Calculated properties

We ran GFN1-xTB (tight binding) on 27R-SiC (R3m) (+1.6% biaxial strain in the (0001) plane, other dimensions held) and found that its energy relative to the unstrained cell is 9.110 meV/atom and its mean in-plane stress, positive in tension is 7.804 GPa. When BaMn2Sn2 (I4/mmm) (+0.75% shear strain between [100] and [001]) is calculated with r2SCAN, the lowest optical phonon at the zone centre (negative if imaginary) is 40.80 cm⁻¹.